Task: estimate the r2SCAN+rVV10 result for MoCl5 adsorbed on a full inhibitor layer of butylphosphonic acid (bound by BuPO3H2 + OH* → PC4H10O3* + H2O; 1.4 per nm²), less one molecule per cell, on a-WO$_3$ surface (4.1 OH nm⁻²) representing the native oxide of tungsten (1.46 nm² cell) (remark: one patch of a glass that a learned potential made).
Answer: minimum Cl(molecule)–H(surface) distance 2.05 angstrom, minimum interatomic distance between Mo of the adsorbed molecule and O of the inhibitor layer 2.03 angstrom, height of the precursor Mo atom above the topmost heavy atom of the undisturbed layer -0.3 angstrom and Q$_{Bader}$(adsorbate) -0.14 e

Task: estimate the r2SCAN+rVV10 result for MoCl5 adsorbed on a full inhibitor layer of bis(dimethylamino)dimethylsilane (bound by SiMe2(NMe2)2 + H* → SiC4H12N* + C2H7N; 1.4 per nm²), less one molecule per cell, on Cu2O(100) with 5.6 bridging OH per nm² (a model of copper's native oxide) (1.43 nm² cell).
Answer: minimum Cl(molecule)–H(surface) distance 2.27 angstrom, minimum Mo(molecule)–O(surface) distance 2.18 angstrom, height of the precursor Mo atom above the topmost heavy atom of the undisturbed layer -1.1 angstrom and Q$_{Bader}$(adsorbate) -0.98 e

Task: estimate the r2SCAN+rVV10 result for MoO2Cl2 adsorbed on a full inhibitor layer of aniline (bound by aniline + OH* → C6H6N* + H2O; 4.5 per nm²), less one molecule per cell, on amorphous Al$_2$O$_3$ with 7.2 OH/nm² (1.11 nm² cell) (remark: one patch of a glass that a learned potential made; the slab has a lower form).
Answer: minimum Cl(molecule)–H(surface) distance 2.28 angstrom, minimum interatomic distance between Mo of the adsorbed molecule and N of the inhibitor layer 2.33 angstrom, minimum O(molecule)–Al(surface) distance 1.93 angstrom, height of the precursor Mo atom above the topmost heavy atom of the undisturbed layer -2.7 angstrom and Q$_{Bader}$(adsorbate) -0.40 e

Task: estimate the r2SCAN+rVV10 result for MoCl5 adsorbed on (111)-oriented TiN terminated by a full monolayer of NH instead of the next plane of nitrogen (0.93 nm² cell) (remark: crowded by its periodic images; the adsorbed molecule is an ion).
Answer: minimum Cl(molecule)–H(surface) distance 2.43 angstrom, Δd$_{max}$(Mo–Cl)/d$_0$ upon adsorption 8 % and Q$_{Bader}$(adsorbate) -0.87 e

Q: What does r2SCAN+rVV10 give for trichloro(cyclopentadienyl)hafnium adsorbed on a full inhibitor layer of bis(dimethylamino)dimethylsilane (bound by SiMe2(NMe2)2 + H* → SiC4H12N* + C2H7N; 1.7 per nm²) on amorphous HfO2 with 6.7 OH per nm² (1.19 nm² cell) (remark: one patch of a glass that a learned potential made)?
A: The minimum Cl(molecule)–H(surface) distance is 2.77 angstrom, the height of the precursor Hf atom above the topmost heavy atom of the undisturbed layer is 0.9 angstrom and the Q$_{Bader}$(adsorbate) is 0.00 e.

Task: estimate the r2SCAN+rVV10 result for HfCl4 adsorbed on a full inhibitor layer of benzotriazole (bound by benzotriazole + OH* → C6H4N3* + H2O; 2.1 per nm²), less one molecule per cell, on amorphous SiO$_2$ with 4.1 OH/nm² (1.45 nm² cell) (remark: one patch of a glass that a learned potential made; the reference layer relaxed to a lower form; the slab has a lower form).
Answer: minimum Cl(molecule)–H(surface) distance 2.26 angstrom, minimum interatomic distance between Hf of the adsorbed molecule and N of the inhibitor layer 2.56 angstrom, minimum Hf(molecule)–O(surface) distance 2.27 angstrom, height of the precursor Hf atom above the topmost heavy atom of the undisturbed layer -0.3 angstrom and Q$_{Bader}$(adsorbate) -0.07 e